Ag$_{3}$Au$_{4}$(110) surface (space group Immm, orthorhombic), 11.7-Å-thick slab | DFT-HSE06 (remark: doubtful: it includes the strain energy of another functional's geometry) | surface energy 0.79 J/m²
palladium diselenide (space group P2$_{1}$/c, monoclinic), Ag$_{Pd}$, on 1 of 12 sublattice sites | rVV10 | lattice constant a 4.124 Å | lattice constant b 6.111 Å | lattice constant c 6.222 Å | mean distance from the doped site to its 4 nearest neighbours 2.721 Å | change in volume per atom -2.658 %
ordered Sc$_{2}$Te$_{1.75}$Se$_{1.25}$ (space group Pm, monoclinic) | DFT-r2SCAN | density 5.557 g/cm³ | mean distance to the nearest neighbour 2.864 Å | lattice constant a 11.13 Å | lattice constant b 3.934 Å | lattice constant c 11.24 Å | β of the conventional cell 90.09 °
IrV$_{2}$C (space group P6$_{3}$/mmc, hexagonal) | mTASK | density of states within about 0.4 eV of the Fermi level 0.522 states/eV per atom
In$_{3}$Sr$_{7}$O$_{2}$ (space group P2/m, monoclinic) | DFT-r2SCAN | lattice constant a 5.120 Å | lattice constant b 5.256 Å | lattice constant c 12.99 Å
Ga$_{2}$FeSe$_{4}$ (space group I-42m, tetragonal) | DFT-PBEsol | density of states within about 0.4 eV of the Fermi level 0.382 states/eV per atom | spin polarisation near the Fermi level -83.45 % | largest spin moment on one atom 3.164 μB
Ga$_{2}$IrVZr$_{4}$ (space group I4/mmm, tetragonal) | SevenNet-0 (machine-learned potential) | shear modulus (Hill average) 27.79 GPa | Young's modulus (Hill average) 77.71 GPa | elastic constant C11 174.4 GPa | elastic constant C12 95.23 GPa | elastic constant C13 115.0 GPa | elastic constant C33 146.5 GPa
V₃CuAg (space group Fmm2) | DFT-r2SCAN | volume 13.7 Å³ per atom
AgInTe2 (space group I-42d), Sc substituting for In, 1 in 8 | DFT-PBEsol | substitution energy -1.43 eV
fergusonite lutetium niobate, Bi$_{Nb}$, on 1 of 4 sublattice sites | SevenNet-0 (machine-learned potential) | substitution energy 6.82 eV
Y4P2TeSe (space group C2/m) | DFT-r2SCAN | density of states within about 0.4 eV of the Fermi level 0.368 states/eV per atom | energy of mixing from Y2PTe and Y2PSe in the P63/mmc structure 11.69 meV/atom
PdIr$_{2}$Fe (space group R3m, rhombohedral) | MACE-MPA-0 (machine-learned potential) | bulk modulus 260 GPa